First-principles data

TlMnRhSe3 in R3m by DFT (r2SCAN) => volume 23.5 A^3/atom
PtRh2O4 in #6 by DFT (r2SCAN) => volume 11.1 A^3/atom